| Formula | Space group | Case | Theory | Remark | Result |
|---|---|---|---|---|---|
| α-quartz SiO2(0001) with 9.7 geminal silanols per nm² | - | F atom (in CF2; bonded to C; one of 2 alike) of reacted CF2 (turned into CHF2O (with OH from the slab, on Si)), coverage 0.70 per nm² | PBEsol ΔSCF on r²SCAN+rVV10 geometries | not checked against measurements; other products may be lower | core-level F 1s binding-energy shift (relative to F bonded to C in gaseous CF2) -3.16 eV |
| amorphous Al2O3 with 7.2 OH per nm² | - | F atom (in a molecule with no bond to the surface; bonded to C; one of 3 alike) of intact adsorbed CF3COOH, coverage 0.90 per nm² | HSE06 ΔSCF on r²SCAN+rVV10 geometries | not checked against measurements; one small patch, and a learned potential made the glass; the surface is metastable, as it has a lower form; at best metastable, as a reacted form is lower | core-level F 1s binding-energy shift (relative to F bonded to C in gaseous CF3COOH) -0.99 eV |
| monoclinic HfO2 | P21/c, No. 14 | Sn_Hf-F_O pair, charge +1, on the O site with 3 Hf at 2.04 to 2.14 Å, atom: F with 2 Hf at 2.13 to 2.16 Å, 1 Sn at 2.35 Å and 4 O at 2.50 to 2.72 Å, part of the defect | HSE06 ΔSCF on r²SCAN geometries | such values missed their lab check, which had only other elements | core-level F 1s binding-energy shift (relative to F on O's site at charge +1) -0.23 eV |
| fully H-covered Si(111) (one terminal H per top Si) | - | F atom (bonded to Si of the surface; accepting an H bond from F) of reacted XeF2 (split into Xe (with no bond to the surface), F (on Si) and HF (with H from the slab, with no bond to the surface)), coverage 0.87 per nm² | PBEsol ΔSCF on r²SCAN+rVV10 geometries | not checked against measurements; other products may be lower | core-level F 1s binding-energy shift (relative to F bonded to Xe in gaseous XeF2) -0.82 eV |
| Mo(110), with half a layer of O in threefold hollows (2×1) | - | F atom (bonded to H, and to Mo of the surface; donating an H bond to O) of intact adsorbed HF, coverage 0.89 per nm² | RPBE ΔSCF on r²SCAN+rVV10 geometries | not checked against measurements; at best metastable, as a reacted form is lower | core-level F 1s binding-energy shift (relative to F bonded to H in gaseous HF, after adding the adsorbate-free surface's work function) -3.38 eV |